rev-vdW-DF2//r2SCAN+rVV10 gives the reaction S(surface) + 1/2 F2(g) → F(surface) + 1/2 S2(g) on 1L-MoS2 after S → F exchange of 2.9 S per nm² (surface area of 1.40 nm² per cell) (remark: not checked against measurements) an average reaction energy from zero to this coverage of 0.18 eV.
r2SCAN+rVV10 + harmonic transition-state theory on rescaled r2SCAN geometries and vibrations gives diffusion of interstitial chlorine in W in Im-3m, No. 229 (remark: not checked against measurements; most of the impurity would be trapped at vacancies, so a measured diffusivity would be lower) a log10 diffusivity (m²/s, T = 100 °C) of -9.5, a log10 diffusivity (m²/s, T = 400 °C) of -8.4, a log10 diffusivity (m²/s, T = 800 °C) of -7.9, an Arrhenius activation energy Ea of diffusion at 400 °C of 0.18 eV and a log10 D0 (D0 in m²/s, T = 400 °C) of -7.1.
a collision-limit estimate on r2SCAN-D4//PBE0-D3(BJ) gives the gas-phase reaction GaMe2(OiPr) → GaMe2 + OiPr (remark: not checked against measurements) an upper bound on log10(k∞/s⁻¹) at 200 °C of -23.1, an upper bound on log10(k∞/s⁻¹) at 300 °C of -15.7 and an upper bound on log10(k∞/s⁻¹) at 400 °C of -10.5.
transition-state theory on r2SCAN+rVV10 predicts that the reaction Ru(C6H6)(chd) → Ru(C6H6)* + chd (Ru(C6H6)(chd) = (benzene)(1,3-cyclohexadiene)ruthenium) on amorphous WO3 with 4.1 OH/nm² (model of the native oxide on W) (1.46 nm² surface unit cell, gas-phase pressure of 10 Pa) (remark: this method missed its lab check on sticking probabilities; a lower path may exist; from a constrained structure, not a true saddle; its electronic state is in doubt; may be too low, as electrons probably enter the slab's coarsely sampled conduction band; one patch of a glass that a learned potential made; with estimated vibrations) has a log10 of the site-normalised net rate (s⁻¹) at 150 °C, parallel reactions not considered of -10.1, a log10 of the site-normalised net rate (s⁻¹) at 250 °C, parallel reactions not considered of -8.5, a log10 of the site-normalised net rate (s⁻¹) at 350 °C, parallel reactions not considered of -7.3 and a log10 of the site-normalised net rate (s⁻¹) at 450 °C, parallel reactions not considered of -6.5.
r2SCAN+rVV10 gives the clean p(2×2)-reconstructed Ge(100) surface with asymmetric (buckled) dimers after uptake of 1.6 Br atoms/nm² (surface area of 1.28 nm² per cell) (remark: this method missed its lab check on level shifts) a valence band maximum of the slab's upper half relative to vacuum of -5.46 eV and an E_LUMO − E_vac for the upper half of the slab of -4.96 eV.
HSE gives O vacancy with added N near the amorphous SiO2/amorphous InGaZnO4 interface (2.2 Å into the a-InGaZnO4 from interface 1) (remark: one site in one model) a net spin magnetic moment in charge state 0 of 1 μ_B, a N–Ga bond length, the shortest bond of the N atom, in charge state 0 of 1.911 Å, an atomic charge of N in the intrinsic atomic orbital basis, charge state 0 of -0.66 e and a highest Hirshfeld atomic spin density, on N, q = 0 of 0.81 μ_B.
r2SCAN-D4/SMD//B3LYP-D4 with 12 explicit outer waters gives the aqueous equilibrium [Zr(H3SiO4)(OH)3(H2O)2] ⇌ [Zr(H3SiO4)(OH)4(H2O)]⁻ + H⁺ (ligand, in any protonation state: silicate) (remark: the same calculation in ωB97M-V/SMD missed its lab check; the method's mean absolute error on like measurements is 2.6 log units) an acid ionization constant (pK_a) at 25 °C of 9.2.
harmonic transition-state theory on rev-vdW-DF2 gives the reaction Al(N(CH3)2)2(EtCp)* → Al(N(CH3)2)2* + (EtCp)* on Al/Co-terminated CoAl(110) (remark: this method missed its lab check on barriers) a base-10 logarithm of the forward reaction rate constant in s⁻¹ at 200 °C of 9.2, a base-10 logarithm of the forward reaction rate constant in s⁻¹ at 300 °C of 10.0, a base-10 logarithm of the forward reaction rate constant in s⁻¹ at 400 °C of 10.6, a log10 of the reverse reaction rate per site in s⁻¹ at unit coverages and 300 °C of 6.8 and a log10 of the fraction of gas-phase collisions with the surface that lead to reaction at 300 °C of 0.0.
r²SCAN predicts that an O atom (bonded to 2 In and 2 Zn; 3.70 Å from the defect) at an O vacancy (charge +2; the missing O was bonded to 1 Ga and 2 Zn; nearest metals Zn at 2.3 Å, Ga at 2.3 Å, Ga at 3.0 Å, Zn at 3.2 Å and Ga at 3.8 Å) in underdense amorphous InGaZnO4 of density 5.53 g/cm³ (remark: such values missed their lab check; a learned potential made the glass; includes a lasting rearrangement of the glass) has a ¹⁷O quadrupolar coupling constant C_Q of -2.74 MHz and a quadrupolar asymmetry parameter ηQ of 0.27.
harmonic transition-state theory on optB88-vdW//rev-vdW-DF2 gives NH3(a) → NH2(a) + H(a) on the Rh(111) surface with a preadsorbed chlorine density of 7.0 atoms/nm² (in-plane cell area 1.01 nm²) (remark: the same calculation in rev-vdW-DF2 missed its lab check on clean surfaces' barriers) a base-10 logarithm of the forward reaction rate constant in s⁻¹ at 200 °C of -6.2, a base-10 logarithm of the forward reaction rate constant in s⁻¹ at 300 °C of -2.9, a base-10 logarithm of the forward reaction rate constant in s⁻¹ at 400 °C of -0.5, a log10 of the reverse reaction rate per site in s⁻¹ at unit coverages and 300 °C of 5.7 and a log10 of the reactive sticking coefficient at 300 °C, neglecting site blocking by the layer of -9.8.
HSE06 on r2SCAN geometries gives an In atom (neighbours O at 2.08, 2.12, 2.12, 2.18 and 2.22 Å; nearest metal In at 3.21 Å; 4.5 Å from the defect) at an O vacancy (charge +1; the missing O was bonded to 3 In; nearest metals In at 2.1 Å, In at 2.1 Å, In at 2.5 Å, Zn at 2.9 Å and In at 3.3 Å) in amorphous In-Ga-Zn-O (In:Ga:Zn = 4:2:3) (remark: not checked against measurements; a learned potential made the glass; it may ionize in a larger cell; this method's Ga and In couplings were 30 to 70% too small in two measured radicals; the isotropic part lacks core polarization; this form is never the stable one in HSE06) a Fermi contact term for ¹¹⁵In of 193 MHz, a smallest-magnitude eigenvalue of the In-115 hyperfine matrix of 192 MHz, a ¹¹⁵In hyperfine coupling tensor principal component (intermediate in magnitude) of 192 MHz and a largest-magnitude eigenvalue of the In-115 hyperfine matrix of 196 MHz.
r2SCAN+rVV10//rev-vdW-DF2 predicts that CoH adsorbed on Co(0001) (remark: the same calculation in rev-vdW-DF2 missed its lab check; some starts fell apart, so it may be short-lived) has a reaction energy for formation from Co(s) and H2(g) of 0.65 eV.